Simulation summary

Q: What does transition-state theory on ωB97M-V//r2SCAN+rVV10 give for bis(N,N'-diisopropylacetamidinato)manganese adsorbed on amorphous SiO2 surface bearing 4.1 OH groups per nm² (10 Pa gas pressure, 1.45 nm² cell) (remark: not checked against measurements; one patch of a glass that a learned potential made; the slab has a lower form)?
A: The log10 of the equilibrium fractional coverage by the intact molecule at 250 °C, ignoring reactions is -0.2.

Task: estimate the transition-state theory on optB88-vdW//r2SCAN+rVV10 result for the reaction Ru(cymene)(chd) → Ru(chd)* + cymene* (Ru(cymene)(chd) = (1,3-cyclohexadiene)(p-cymene)ruthenium) at a full inhibitor layer of bis(dimethylamino)dimethylsilane (bound by SiMe2(NMe2)2 → SiC4H12N* + C2H6N*; 1.1 per nm²) on clean TiN(100) surface (10 Pa gas pressure, 1.78 nm² cell) (remark: not checked against measurements; from a constrained structure, not a true saddle; its electronic state is in doubt; the final products' energy is unknown; with estimated vibrations).
Answer: base-10 logarithm of the per-site net rate in s⁻¹ at 150 °C, assuming no competing reactions -51.0, base-10 logarithm of the per-site net rate in s⁻¹ at 250 °C, assuming no competing reactions -41.8 and base-10 logarithm of the per-site net rate in s⁻¹ at 350 °C, assuming no competing reactions -35.4

Task: estimate the transition-state theory on ωB97M-V//r2SCAN+rVV10 result for the reaction O-H* + Hf(NMe2)4 → O-Hf(NMe2)3* + HNMe2 (Hf(NMe2)4 = tetrakis(dimethylamido)hafnium) at a full inhibitor layer of butyl(dimethylamino)dimethylsilane (bound by SiMe2(nBu)(NMe2) + H* → SiC6H15* + C2H7N; 2.5 per nm²), less one molecule per cell, on amorphous HfO2 surface bearing 6.7 OH groups per nm² (10 Pa gas pressure, 1.19 nm² cell) (remark: not checked against measurements; one patch of a glass that a learned potential made; with estimated vibrations).
Answer: base-10 logarithm of the per-site net rate in s⁻¹ at 150 °C, assuming no competing reactions 1.9, base-10 logarithm of the per-site net rate in s⁻¹ at 250 °C, assuming no competing reactions 0.2 and base-10 logarithm of the per-site net rate in s⁻¹ at 350 °C, assuming no competing reactions -0.9

Task: estimate the r2SCAN+rVV10 result for the reaction O-H* + HfCp(NMe2)3 → O-Hf(NMe2)3* + CpH (with further changes of bonds; HfCp(NMe2)3 = (cyclopentadienyl)tris(dimethylamido)hafnium) on hydroxylated rutile SnO2(110) (4.7 terminal and 4.7 bridging OH per nm²) (supercell area of 1.29 nm²) (remark: sensitive to the slab's thickness).
Answer: H–C separation at the saddle point for the bond that forms 1.21 Å, Hf–O separation at the saddle point for the bond that forms 2.28 Å, dTS(O–H) of the bond cleaved in the reaction 1.44 Å and TS imaginary frequency (lower bound) 42 cm^-1